{"compound": "Ga5Al2P7", "space_group": "Cm", "system": "neutral Ga-on-P antisite (site 4 of 7), 42-atom cell", "method": "DD-PBE0", "remark": "doubtful: the moment doesn't fit the electron count, so bands are partly filled on this k-mesh", "calculated largest spacing between adjacent energy levels near the Fermi level [eV]": 0.899, "calculated E_gap (HOMO-LUMO) [eV]": 0.000, "total spin moment per cell [Bohr magnetons]": 1.5, "largest local spin magnetic moment μ_spin [Bohr magnetons]": 0.209}
{"compound": "hexagonal MgLaAg2", "space_group": "No. 194", "method": "PET-OMAD-S (machine-learned potential)", "formation enthalpy [eV per atom]": -0.25}
{"compound": "Sr3Al2Sn2", "space_group": "Immm", "system": "(100) surface, 11.1 Å film", "method": "r2SCAN+SOC", "remark": "doubtful: it includes the strain energy of another functional's geometry", "specific surface energy [J m⁻²]": 0.90}
{"compound": "trigonal Hf2VCN2", "space_group": "No. 156", "system": "Ti incorporated on the Hf sublattice (next to 6 N), 1/8 substitution", "method": "r2SCAN+SOC", "remark": "doubtful: the cells may differ in a second way, such as a distortion that only some of them made, so their differences needn't come from the stated change", "electronic density of states near the Fermi level (within about 0.4 eV) [states/eV per atom]": 0.345}
{"compound": "tetragonal CoPtZn2", "space_group": "No. 123", "system": "neutral antisite Zn on the Co sublattice, supercell size: 32 atoms, reference: pure elements", "method": "DFT-r2SCAN", "ΔE_f [eV]": -0.08}
{"compound": "cubic spinel ZnGa2O4", "system": "As incorporated on the Ga sublattice, 1/8 substitution", "method": "DFT-HSE06", "calculated largest spacing between adjacent energy levels near the Fermi level [eV]": 2.144, "calculated E_gap (HOMO-LUMO) [eV]": 2.144}
{"compound": "monoclinic Ca3Zn2Ga9", "space_group": "No. 12", "system": "Ta incorporated on the Ca sublattice (12-fold site), 1/6 substitution", "method": "optB88-vdW", "electronic density of states near the Fermi level (within about 0.4 eV) [states/eV per atom]": 0.329}
{"compound": "monoclinic ordered Sn0.8Ge0.2S0.2Se1.8", "space_group": "No. 8", "system": "free-standing 2D crystal, thickness of 2 layers", "method": "rVV10", "remark": "doubtful", "CBM depth below vacuum [eV]": 5.69}